Relaxed structures from a DFT study of these cases:
- C on Si's site with added H near the interface of nitrided SiO2 on the polar faces of 4H-SiC
- C on Si's site near the interface of nitrided SiO2 on the polar faces of 4H-SiC

They can include metastable forms and reference structures, such as a clean host or a free molecule. Learned potentials proposed many of the starting structures, and made any amorphous part.

A periodic cell (C84H4N13O62Si121, charge -1), relaxed in r2SCAN:
284
Lattice="11.0972 0 0 -0.4268 11.089 0 -0.4669 -0.38 26.8402" pbc="T T T"
C 7.982 0.709 0.536
C 2.021 2.066 0.713
C 3.282 7.295 0.69
C 0.204 7.956 0.682
C 10.124 2.948 0.793
C 6.335 6.525 0.755
N 5 1.385 0.915
C 1.211 5.067 0.858
N 8.369 8.792 0.881
N 5.401 9.572 0.859
N 2.445 10.257 0.934
N 10.538 10.978 0.89
N 7.089 3.617 0.965
N 4.188 4.293 0.967
N 9.245 5.833 1.001
Si 9.723 1.142 1.305
Si 6.676 1.91 1.345
Si 5.022 7.861 1.282
Si 1.99 8.558 1.328
Si 10.04 9.296 1.292
Si 7.098 10.014 1.252
Si 1.571 0.331 1.358
Si 3.754 2.597 1.36
Si 0.759 3.341 1.423
Si 8.771 4.145 1.429
Si 5.836 4.785 1.435
Si 2.94 5.523 1.425
Si 8.043 7.084 1.405
Si 4.135 10.765 1.357
Si -0.163 6.258 1.463
C 1.573 0.385 3.24
C 9.676 1.141 3.204
C 6.705 1.864 3.234
C 4.988 7.781 3.196
C 1.988 8.503 3.22
C 10.118 9.245 3.201
C 7.123 10.036 3.179
C 4.139 10.74 3.24
C 3.709 2.6 3.251
C 0.741 3.344 3.285
C 8.824 4.097 3.293
C 5.85 4.837 3.299
C 2.878 5.572 3.289
C -0.124 6.295 3.31
C 7.974 7.065 3.276
Si 8.831 10.494 3.843
Si 6.272 0.149 3.876
Si 3.284 0.878 3.882
Si 0.293 1.614 3.875
Si 8.4 2.361 3.887
Si 5.423 3.098 3.898
Si 2.449 3.837 3.911
Si 10.541 4.57 3.92
Si 7.55 5.337 3.924
Si 4.578 6.071 3.908
Si 1.586 6.793 3.906
Si 9.684 7.545 3.904
Si 6.694 8.306 3.862
Si 3.705 9.014 3.862
Si 0.716 9.743 3.864
C 8.829 10.487 5.746
C 6.272 0.147 5.774
C 3.289 0.883 5.767
C 0.292 1.617 5.756
C 8.404 2.36 5.776
C 5.43 3.102 5.783
C 2.443 3.843 5.79
C 10.541 4.578 5.794
C 7.55 5.333 5.803
C 4.574 6.072 5.794
C 1.582 6.796 5.792
C 9.681 7.541 5.786
C 6.688 8.291 5.769
C 3.705 9.013 5.765
C 0.719 9.739 5.752
Si 1.576 0.377 6.366
Si 9.684 1.12 6.385
Si 6.702 1.867 6.42
Si 3.725 2.608 6.405
Si 0.728 3.343 6.399
Si 8.827 4.092 6.409
Si 5.844 4.832 6.428
Si 2.869 5.571 6.421
Si -0.133 6.31 6.413
Si 7.972 7.06 6.423
Si 4.987 7.795 6.423
Si 2 8.52 6.414
Si 10.111 9.263 6.402
Si 7.122 10.008 6.41
Si 4.137 10.74 6.407
C 1.579 0.372 8.218
C 9.685 1.115 8.256
C 6.701 1.869 8.31
C 3.732 2.612 8.276
C 0.73 3.344 8.268
C 8.822 4.097 8.278
C 5.838 4.831 8.316
C 2.869 5.573 8.299
C -0.137 6.315 8.289
C 7.974 7.058 8.315
C 4.983 7.793 8.312
C 1.997 8.521 8.303
C 10.113 9.265 8.287
C 7.118 10.005 8.304
C 4.134 10.741 8.296
Si 2.028 2.075 8.85
Si -0.109 -0.096 8.897
Si 7.991 0.639 8.941
Si 4.988 1.375 8.95
Si 10.093 2.845 8.867
Si 7.125 3.601 8.942
Si 1.156 5.091 8.899
Si 9.261 5.815 8.937
Si 8.411 8.79 8.948
Si 2.414 10.255 8.924
Si 4.129 4.329 8.958
Si 6.262 6.561 8.953
Si 3.273 7.299 8.965
Si 0.287 8.033 8.951
Si 5.404 9.514 8.96
C 2.001 1.909 10.694
C 10.084 2.846 10.713
C 0.056 -0.045 10.779
C 8.027 0.641 10.837
C 4.995 1.378 10.849
C 7.132 3.606 10.832
C 1.159 5.068 10.76
C 9.263 5.812 10.833
C 6.26 6.563 10.846
C 8.432 8.821 10.844
C 2.291 10.365 10.817
C 4.107 4.31 10.868
C 3.249 7.32 10.873
C 0.274 8.017 10.857
C 5.368 9.521 10.866
C 1.582 0.403 11.146
Si 0.741 3.261 11.174
Si 9.788 1.147 11.448
Si 8.864 4.071 11.442
Si 7.993 7.071 11.447
Si 6.713 1.877 11.456
Si 3.651 2.545 11.5
Si 5.844 4.821 11.483
Si 2.825 5.557 11.498
Si -0.122 6.272 11.491
Si 4.964 7.777 11.507
Si 1.939 8.577 11.513
Si 10.178 9.332 11.494
Si 7.109 10.024 11.471
Si 4.058 10.774 11.504
H 1.573 0.448 12.228
C 0.75 3.273 12.902
C 9.753 1.176 13.341
C 6.69 1.89 13.325
C 7.997 7.068 13.311
C 3.667 2.593 13.432
C 8.902 4.058 13.355
C 5.892 4.836 13.389
C 2.818 5.52 13.426
C -0.133 6.258 13.43
C 4.959 7.739 13.427
C 1.943 8.526 13.411
C 10.136 9.329 13.417
C 7.109 10.023 13.358
C 4.093 10.737 13.418
Si 8.429 2.357 13.922
Si 2.204 3.75 13.914
Si -0.362 4.386 13.891
Si 7.653 5.332 13.92
Si 6.248 0.17 13.971
Si 0.39 1.827 14.046
Si 5.418 3.128 13.999
Si 9.684 7.594 13.967
Si 6.694 8.276 13.979
Si 3.662 8.994 13.967
Si 8.828 10.563 13.951
C 1.547 0.455 14.14
Si 4.544 5.975 14.052
Si 1.553 6.738 14.088
Si 3.275 0.891 14.209
Si 0.717 9.805 14.229
C 0.712 3.415 15.221
O 7.913 5.439 15.545
H 6.709 8.264 15.461
O 8.448 2.197 15.569
O 3.478 8.879 15.595
O 8.614 10.729 15.598
N 6.38 0.421 15.719
O 4.552 5.69 15.698
N 9.505 7.735 15.692
O 3.773 1.011 15.787
N 5.46 3.139 15.767
N 1.617 6.712 15.884
N 0.737 9.301 15.942
Si 8.001 0.757 16.198
H 0.697 3.449 16.309
Si 2.138 8.34 16.341
Si 5.195 1.511 16.357
Si 8.967 6.284 16.436
Si 5.02 4.509 16.729
O 10.313 5.386 16.738
Si -0.625 8.688 16.771
Si 0.589 6.172 17.192
O 6.1 5.182 17.749
O 7.995 0.876 17.785
O 3.911 3.922 17.813
O 8.219 6.751 17.765
O 0 7.579 17.797
O 2.638 8.261 17.863
O 9.731 9.605 17.892
O 5.088 1.597 17.985
Si 6.87 6.354 18.537
O 1.15 5.574 18.628
Si 4.041 2.596 18.75
O 5.965 7.691 18.693
O 0.304 0.602 18.807
O 2.592 1.9 18.913
Si 10.015 10.444 19.233
Si 7.649 0.399 19.276
O 2.071 10.339 19.319
O 6.057 10.349 19.327
Si 2.493 8.781 19.365
Si 1.762 0.678 19.516
Si 5.555 8.849 19.745
O 9.029 -0.209 19.827
O 7.423 5.823 19.957
Si 0.681 6.334 20.023
O 3.968 8.779 20.025
O 7.403 1.741 20.145
O 10.138 6.206 20.137
O 1.456 7.781 20.126
O 4.586 2.867 20.244
O -0.372 9.786 20.578
Si 8.796 5.525 20.76
O 8.915 3.896 20.876
O 1.474 0.825 21.125
O 6.262 8.454 21.14
Si 7.908 2.713 21.347
O 1.178 5.605 21.398
Si 5.111 2.634 21.746
Si 0.231 10.675 21.814
O 6.539 3.387 21.918
O 5.413 1.082 22.14
O 8.567 6.141 22.23
O 7.621 10.422 22.178
O 8.641 1.843 22.507
Si 6.618 9.21 22.504
O 10.553 0.091 22.752
O 3.981 3.128 22.776
O 1.265 9.907 22.802
Si 8.993 0.341 23.001
Si 1.282 5.774 22.994
O 5.31 9.817 23.227
O 2.335 6.92 23.434
Si 5.279 0.243 23.517
Si 7.721 6.611 23.499
O 7.324 8.164 23.47
O 1.82 4.377 23.58
O 6.389 5.704 23.667
O -0.109 6.133 23.727
O 3.724 0.225 23.881
Si 3.179 3.668 24.057
Si 2.036 10.361 24.16
O 8.652 0.025 24.573
O 4.579 7.323 24.677
O 6.155 0.867 24.752
O 4.194 4.687 24.797
Si 5.29 5.87 24.829
O 8.627 6.534 24.816
Si 2.981 7.522 24.78
O 2.564 9.057 24.93
O 1.502 0.135 25.123
O 2.649 2.532 25.078
Si 10.12 6.056 25.092
O -0.057 2.164 25.203
O 8.266 2.377 25.342
Si 7.609 0.869 25.503
O 9.981 4.473 25.454
Si 1.418 1.655 25.682
Si 9.731 2.917 25.817
O 2.525 6.7 26.112
O -0.291 7.153 26.11
O 6.127 5.884 26.204
H 0.792 4.695 26.608

A periodic cell (C84H4N13O62Si121, net moment 1 μB), relaxed in r2SCAN:
284
Lattice="11.0972 0 0 -0.4268 11.089 0 -0.4669 -0.38 26.8402" pbc="T T T"
C 7.977 0.693 0.546
C 2.019 2.05 0.715
C 3.278 7.28 0.702
C 0.201 7.938 0.691
C 10.122 2.931 0.799
C 6.332 6.505 0.76
N 4.994 1.367 0.929
C 1.207 5.048 0.869
N 8.364 8.776 0.89
N 5.394 9.557 0.871
N 2.439 10.239 0.946
N 10.534 10.961 0.9
N 7.086 3.598 0.976
N 4.183 4.274 0.98
N 9.242 5.815 1.01
Si 9.72 1.126 1.31
Si 5.018 7.844 1.287
Si 1.984 8.541 1.34
Si 10.037 9.278 1.298
Si 7.093 9.998 1.257
Si 1.567 0.315 1.363
Si 6.67 1.893 1.354
Si 3.747 2.578 1.369
Si 0.756 3.322 1.43
Si 8.769 4.127 1.434
Si 5.832 4.766 1.441
Si 2.935 5.505 1.434
Si 8.039 7.066 1.407
Si 4.127 10.748 1.368
Si -0.166 6.239 1.471
C 9.673 1.123 3.215
C 6.696 1.846 3.246
C 4.982 7.763 3.204
C 1.982 8.487 3.237
C 10.115 9.226 3.212
C 7.115 10.018 3.187
C 1.567 0.368 3.254
C 3.7 2.58 3.267
C 0.737 3.322 3.298
C 8.823 4.078 3.301
C 5.844 4.816 3.307
C 2.871 5.553 3.303
C -0.127 6.274 3.323
C 7.968 7.045 3.28
C 4.129 10.724 3.256
Si 8.825 10.475 3.843
Si 6.263 0.13 3.883
Si 3.274 0.859 3.901
Si 0.289 1.594 3.889
Si 8.393 2.344 3.887
Si 5.412 3.078 3.906
Si 2.442 3.818 3.923
Si 10.54 4.547 3.931
Si 7.546 5.316 3.924
Si 4.573 6.052 3.911
Si 1.582 6.779 3.918
Si 9.679 7.522 3.904
Si 6.688 8.286 3.862
Si 3.699 8.997 3.872
Si 0.711 9.728 3.878
C 8.821 10.466 5.747
C 6.259 0.127 5.787
C 3.272 0.862 5.801
C 0.286 1.595 5.782
C 8.394 2.343 5.775
C 5.413 3.081 5.797
C 2.437 3.824 5.81
C 10.545 4.55 5.816
C 7.546 5.308 5.804
C 4.57 6.053 5.799
C 1.58 6.786 5.813
C 9.676 7.514 5.786
C 6.683 8.269 5.771
C 3.699 8.996 5.784
C 0.713 9.725 5.777
Si 1.562 0.358 6.408
Si 9.667 1.102 6.378
Si 6.692 1.851 6.415
Si 3.709 2.587 6.431
Si 0.733 3.312 6.429
Si 8.824 4.069 6.408
Si 5.84 4.81 6.425
Si 2.867 5.555 6.425
Si -0.136 6.289 6.416
Si 7.966 7.032 6.415
Si 4.984 7.774 6.421
Si 1.998 8.514 6.439
Si 10.099 9.234 6.395
Si 7.114 9.987 6.403
Si 4.124 10.721 6.428
C 9.657 1.1 8.244
C 1.541 0.345 8.294
C 6.693 1.858 8.303
C 3.71 2.587 8.32
C 0.742 3.305 8.327
C 8.823 4.074 8.282
C 5.836 4.807 8.314
C 2.871 5.558 8.303
C -0.136 6.293 8.293
C 7.966 7.022 8.307
C 4.981 7.77 8.313
C 10.092 9.225 8.274
C 7.108 9.983 8.297
C 4.116 10.726 8.333
C 1.997 8.526 8.352
Si 7.965 0.621 8.926
Si 10.086 2.817 8.869
Si 7.126 3.584 8.939
Si 1.162 5.075 8.899
Si 9.263 5.791 8.932
Si 6.259 6.533 8.945
Si 8.389 8.749 8.928
Si 5.403 9.489 8.95
Si 10.485 10.952 8.885
Si 4.995 1.365 8.953
Si 2.03 2.016 8.953
Si 4.133 4.318 8.958
Si 3.276 7.282 8.964
Si 0.28 8.012 8.951
Si 2.395 10.269 9.005
C 10.091 2.807 10.72
C 10.343 10.911 10.729
C 7.95 0.627 10.824
C 5.014 1.379 10.846
C 7.148 3.595 10.835
C 1.179 5.059 10.756
C 9.277 5.788 10.835
C 6.262 6.532 10.842
C 8.375 8.74 10.821
C 5.402 9.48 10.848
C 2.095 1.897 10.865
C 4.144 4.332 10.866
C 3.262 7.306 10.869
C 0.275 8.009 10.859
C 2.378 10.385 10.972
H 0.662 0.113 11.112
Si 0.753 3.257 11.162
Si 9.662 1.121 11.415
Si 8.881 4.053 11.442
Si 7.979 7.025 11.436
Si 10.069 9.24 11.448
Si 6.706 1.876 11.451
Si 3.737 2.597 11.495
Si 5.87 4.815 11.488
Si 2.843 5.55 11.498
Si -0.108 6.253 11.492
Si 4.982 7.751 11.498
Si 1.964 8.553 11.503
Si 7.111 9.988 11.451
Si 4.168 10.75 11.487
C 2.121 0.53 11.682
C 0.767 3.341 12.876
C 1.719 0.442 13.289
C 9.758 1.158 13.313
C 6.719 1.885 13.323
C 8.019 7.056 13.3
C 7.136 10.004 13.341
C 3.74 2.633 13.394
C 8.929 4.046 13.363
C 5.932 4.837 13.405
C 2.844 5.509 13.438
C 4.987 7.723 13.42
C 1.996 8.488 13.37
C 10.136 9.316 13.353
C 4.191 10.717 13.366
C -0.105 6.248 13.451
Si 0.414 1.815 13.824
Si 8.447 2.353 13.928
Si 2.247 3.735 13.901
Si -0.347 4.37 13.911
Si 7.692 5.333 13.932
Si 9.703 7.589 13.946
Si 3.715 8.994 13.93
Si 8.833 10.549 13.933
Si 6.297 0.16 13.961
Si 3.404 0.904 13.997
Si 5.466 3.136 14.011
Si 6.721 8.26 13.973
Si 0.757 9.767 13.986
Si 4.573 5.965 14.063
Si 1.59 6.744 14.086
C 0.777 3.251 15.188
O 7.989 5.467 15.546
H 6.731 8.253 15.455
O 3.672 0.974 15.633
O 8.437 2.186 15.568
O 3.514 8.974 15.551
O 8.585 10.734 15.572
N 6.338 0.413 15.707
O 4.57 5.68 15.705
N 9.526 7.808 15.656
N 5.418 3.108 15.773
N 0.751 9.496 15.76
N 1.657 6.846 15.86
Si 7.963 0.754 16.2
Si 5.089 1.467 16.308
H 0.761 3.202 16.277
Si 2.143 8.5 16.275
Si 9.019 6.352 16.429
Si 5.044 4.503 16.743
O 10.397 5.484 16.694
Si -0.603 8.835 16.663
Si 0.638 6.311 17.175
O 6.16 5.189 17.712
O 0.056 7.749 17.696
O 7.96 0.875 17.78
O 3.95 3.945 17.846
O 8.26 6.797 17.755
O 2.582 8.514 17.809
O 9.788 9.743 17.806
O 4.92 1.52 17.925
Si 6.908 6.368 18.52
O 1.18 5.709 18.602
O 5.988 7.694 18.68
O 0.307 0.681 18.837
Si 4.023 2.604 18.768
O 2.534 2.026 18.999
Si 10.036 10.495 19.212
Si 7.65 0.395 19.283
O 6.052 10.356 19.325
Si 2.484 8.896 19.36
O 2.11 10.467 19.423
Si 1.738 0.777 19.599
Si 5.559 8.85 19.733
O 9.028 -0.239 19.8
O 7.461 5.825 19.931
Si 0.702 6.41 20.027
O 3.969 8.784 19.975
O 7.44 1.747 20.142
O 10.16 6.241 20.119
O 1.451 7.87 20.089
O 4.662 2.822 20.228
O -0.352 9.822 20.547
Si 8.826 5.537 20.753
O 8.95 3.908 20.87
O 6.24 8.452 21.138
O 1.405 0.893 21.196
Si 7.947 2.719 21.348
O 1.21 5.679 21.387
Si 5.154 2.62 21.751
Si 0.216 10.677 21.829
O 6.575 3.385 21.921
O 5.455 1.073 22.152
O 8.58 6.15 22.219
O 7.584 10.44 22.159
O 8.683 1.84 22.499
Si 6.605 9.21 22.501
O 10.524 0.013 22.78
O 4.007 3.116 22.761
O 1.274 9.905 22.788
Si 8.974 0.326 23.004
Si 1.302 5.785 22.993
O 5.302 9.804 23.244
Si 5.281 0.236 23.527
O 1.844 4.37 23.526
Si 7.732 6.617 23.491
O 2.351 6.925 23.451
O 7.341 8.171 23.452
O 6.397 5.714 23.665
O -0.092 6.116 23.732
O 3.719 0.233 23.858
Si 3.191 3.66 24.035
Si 2.041 10.36 24.15
O 8.62 0.009 24.57
O 4.591 7.321 24.706
O 6.136 0.86 24.776
O 4.198 4.684 24.781
Si 5.298 5.864 24.831
O 8.639 6.535 24.806
Si 2.994 7.528 24.797
O 2.579 9.065 24.93
O 1.507 0.132 25.116
O 2.643 2.538 25.067
Si 10.127 6.044 25.092
O -0.059 2.154 25.207
O 8.262 2.362 25.349
Si 7.596 0.859 25.513
O 9.975 4.463 25.459
Si 1.42 1.651 25.678
Si 9.728 2.905 25.82
O 2.521 6.704 26.123
O -0.289 7.135 26.121
O 6.13 5.856 26.21
H 0.786 4.674 26.619

A periodic cell (C84H4N13O62Si121, net moment 1 μB), relaxed in r2SCAN:
284
Lattice="11.0972 0 0 -0.4268 11.089 0 -0.4669 -0.38 26.8402" pbc="T T T"
C 7.984 0.705 0.538
C 2.024 2.063 0.712
C 3.285 7.292 0.69
C 0.207 7.953 0.681
C 10.127 2.944 0.793
C 6.339 6.521 0.754
N 5.003 1.382 0.917
C 1.214 5.064 0.859
N 8.372 8.789 0.882
N 5.404 9.569 0.86
N 2.448 10.254 0.935
N 10.541 10.974 0.891
N 7.092 3.613 0.967
N 4.192 4.29 0.968
N 9.248 5.829 1.003
Si 7.102 10.011 1.248
Si 9.726 1.139 1.302
Si 6.679 1.907 1.345
Si 5.026 7.857 1.277
Si 1.993 8.554 1.325
Si 10.043 9.292 1.289
Si 1.575 0.328 1.354
Si 3.756 2.594 1.356
Si 0.762 3.338 1.42
Si 8.774 4.141 1.427
Si 5.84 4.782 1.433
Si 2.943 5.519 1.423
Si 8.047 7.08 1.402
Si 4.138 10.761 1.354
Si -0.16 6.255 1.462
C 1.576 0.382 3.241
C 9.679 1.138 3.205
C 6.708 1.861 3.236
C 4.992 7.777 3.195
C 1.992 8.499 3.221
C 10.122 9.242 3.202
C 7.127 10.032 3.18
C 4.142 10.737 3.241
C 3.712 2.597 3.252
C 0.744 3.34 3.285
C 8.828 4.093 3.295
C 5.854 4.833 3.3
C 2.881 5.568 3.29
C -0.121 6.292 3.312
C 7.978 7.061 3.277
Si 8.835 10.49 3.839
Si 6.276 0.145 3.872
Si 3.288 0.875 3.878
Si 0.296 1.61 3.871
Si 8.404 2.358 3.883
Si 5.426 3.094 3.895
Si 2.452 3.834 3.907
Si 10.544 4.566 3.917
Si 7.554 5.333 3.921
Si 4.581 6.068 3.904
Si 1.589 6.79 3.902
Si 9.688 7.541 3.901
Si 6.697 8.302 3.858
Si 3.709 9.01 3.857
Si 0.719 9.74 3.86
C 8.833 10.483 5.748
C 6.276 0.143 5.775
C 3.293 0.879 5.768
C 0.295 1.613 5.758
C 8.409 2.356 5.777
C 5.432 3.098 5.785
C 2.447 3.839 5.792
C 10.546 4.574 5.796
C 7.554 5.33 5.804
C 4.577 6.069 5.794
C 1.585 6.793 5.793
C 9.686 7.538 5.788
C 6.692 8.288 5.769
C 3.709 9.009 5.766
C 0.723 9.736 5.753
Si 1.58 0.374 6.356
Si 9.688 1.116 6.38
Si 6.706 1.863 6.414
Si 3.728 2.604 6.401
Si 0.733 3.338 6.395
Si 8.831 4.088 6.404
Si 5.848 4.829 6.423
Si 2.873 5.568 6.415
Si -0.129 6.307 6.408
Si 7.976 7.056 6.418
Si 4.991 7.791 6.416
Si 2.004 8.517 6.407
Si 10.116 9.26 6.397
Si 7.126 10.004 6.404
Si 4.141 10.736 6.399
C 1.583 0.369 8.216
C 9.691 1.112 8.26
C 6.707 1.866 8.309
C 3.733 2.607 8.282
C 0.734 3.339 8.276
C 8.826 4.094 8.279
C 5.842 4.827 8.316
C 2.873 5.57 8.3
C -0.133 6.31 8.29
C 7.978 7.055 8.315
C 4.987 7.788 8.312
C 2.001 8.518 8.306
C 10.118 9.262 8.291
C 7.123 10.002 8.304
C 4.138 10.738 8.298
Si 2.03 2.07 8.846
Si -0.103 -0.099 8.889
Si 7.996 0.634 8.935
Si 4.997 1.372 8.94
Si 10.095 2.842 8.863
Si 7.129 3.599 8.937
Si 1.161 5.088 8.894
Si 9.265 5.811 8.932
Si 6.266 6.557 8.947
Si 0.291 8.027 8.945
Si 8.414 8.786 8.941
Si 2.419 10.251 8.911
Si 4.134 4.327 8.951
Si 3.279 7.295 8.958
Si 5.409 9.509 8.95
C 1.996 1.876 10.722
C 10.087 2.843 10.716
C 0.09 -0.042 10.805
C 8.038 0.636 10.837
C 5.006 1.376 10.842
C 7.136 3.605 10.832
C 1.165 5.059 10.761
C 9.268 5.809 10.834
C 6.264 6.56 10.846
C 8.438 8.82 10.842
C 2.278 10.378 10.837
C 4.109 4.306 10.866
C 3.253 7.318 10.872
C 0.277 8.009 10.857
C 5.371 9.516 10.861
C 1.59 0.388 11.021
Si 0.738 3.257 11.17
Si 9.792 1.149 11.445
Si 6.722 1.877 11.45
Si 8.865 4.071 11.439
Si 7.997 7.068 11.442
Si 3.667 2.541 11.486
Si 5.849 4.819 11.481
Si 2.829 5.553 11.496
Si -0.12 6.264 11.488
Si 4.969 7.773 11.503
Si 1.941 8.566 11.503
Si 10.182 9.321 11.485
Si 7.114 10.02 11.465
Si 4.073 10.773 11.486
H 1.567 0.411 12.79
C 0.753 3.279 12.903
C 9.752 1.175 13.347
C 6.694 1.889 13.32
C 7.999 7.068 13.309
C 3.679 2.595 13.416
C 8.906 4.057 13.357
C 5.898 4.836 13.392
C 2.822 5.513 13.432
C -0.127 6.256 13.437
C 4.962 7.736 13.427
C 1.951 8.516 13.402
C 10.136 9.326 13.411
C 7.113 10.019 13.354
C 4.111 10.732 13.396
C 1.574 0.435 13.92
Si 8.422 2.361 13.927
Si 2.213 3.746 13.912
Si -0.367 4.392 13.894
Si 7.659 5.335 13.924
Si 6.259 0.169 13.965
Si 0.349 1.863 14.031
Si 5.43 3.131 14.001
Si 9.681 7.588 13.967
Si 6.697 8.273 13.981
Si 3.672 8.991 13.96
Si 8.819 10.559 13.954
Si 4.549 5.972 14.059
Si 1.56 6.735 14.094
Si 3.345 0.899 14.157
Si 0.711 9.737 14.207
C 0.712 3.38 15.229
O 7.933 5.447 15.543
H 6.713 8.264 15.462
O 8.431 2.193 15.57
O 3.475 8.917 15.586
O 8.597 10.736 15.596
N 6.352 0.42 15.712
O 4.551 5.686 15.701
N 9.511 7.755 15.686
O 3.72 0.994 15.757
N 5.43 3.126 15.765
N 1.621 6.753 15.882
N 0.739 9.363 15.925
Si 7.975 0.757 16.206
H 0.688 3.404 16.316
Si 2.143 8.377 16.344
Si 5.152 1.498 16.352
Si 8.977 6.3 16.439
Si 5.02 4.507 16.739
O 10.335 5.413 16.723
Si -0.631 8.723 16.763
Si 0.599 6.208 17.2
O 6.116 5.182 17.735
O 7.965 0.874 17.787
O 3.916 3.926 17.823
O 8.224 6.766 17.762
O 0.013 7.623 17.78
O 2.631 8.314 17.862
O 9.731 9.64 17.878
O 5.032 1.573 17.971
Si 6.876 6.356 18.539
O 1.158 5.606 18.625
O 5.965 7.687 18.695
O 0.306 0.615 18.809
Si 4.029 2.6 18.765
O 2.57 1.931 18.933
Si 10.016 10.459 19.237
Si 7.64 0.399 19.289
O 6.053 10.346 19.333
O 2.081 10.368 19.341
Si 2.492 8.806 19.38
Si 1.754 0.699 19.541
O 9.027 -0.204 19.823
Si 5.556 8.844 19.754
O 7.434 5.817 19.95
Si 0.687 6.345 20.036
O 3.969 8.777 20.028
O 7.403 1.748 20.145
O 10.145 6.209 20.131
O 1.452 7.799 20.122
O 4.604 2.858 20.244
O -0.37 9.793 20.572
Si 8.804 5.524 20.764
O 8.924 3.897 20.878
O 1.454 0.838 21.144
O 6.262 8.446 21.145
Si 7.915 2.715 21.353
O 1.19 5.614 21.4
Si 5.122 2.632 21.755
Si 0.225 10.671 21.825
O 6.547 3.39 21.923
O 5.425 1.081 22.144
O 8.571 6.149 22.227
O 7.613 10.423 22.172
O 8.65 1.839 22.505
Si 6.617 9.207 22.509
O 10.545 0.07 22.762
O 3.984 3.127 22.773
O 1.268 9.902 22.799
Si 8.987 0.334 23.003
Si 1.29 5.774 23
O 5.308 9.813 23.231
O 2.344 6.92 23.436
Si 5.279 0.24 23.521
Si 7.726 6.613 23.501
O 7.331 8.167 23.474
O 1.826 4.374 23.578
O 6.394 5.706 23.665
O -0.103 6.131 23.727
O 3.722 0.225 23.872
Si 3.184 3.666 24.057
Si 2.038 10.357 24.159
O 8.642 0.018 24.573
O 4.587 7.321 24.688
O 6.149 0.865 24.76
O 4.2 4.684 24.797
Si 5.296 5.867 24.83
O 8.632 6.532 24.816
Si 2.989 7.522 24.783
O 2.572 9.057 24.931
O 1.504 0.131 25.122
O 2.653 2.53 25.079
Si 10.125 6.052 25.091
O -0.055 2.159 25.203
O 8.267 2.373 25.343
Si 7.606 0.867 25.504
O 9.985 4.469 25.456
Si 1.421 1.652 25.679
Si 9.733 2.913 25.815
O 2.526 6.699 26.113
O -0.286 7.148 26.112
O 6.135 5.875 26.205
H 0.791 4.693 26.609
